Formula; Case; Method; Remark; Isotropic C-13 hyperfine coupling of the atom with the largest spin density, charge state -3 [MHz]
Si vacancy close to the SiO2/4H-SiC interface, SiO2 covering both polar faces of the 4H-SiC; 3.2 Å into the 4H-SiC from interface 1, the Si face, (0001), of 4H-SiC against SiO2, at a site bonded to 4 C; HSE06 hybrid DFT; "one site in one model; this method missed its lab check"; 119.1